Calculated properties

We ran r²SCAN+rVV10 on TlScSnTe3 (thallium scandium tin telluride) [No. 11] and found that its atomic volume is 32.3 Å^3/atom.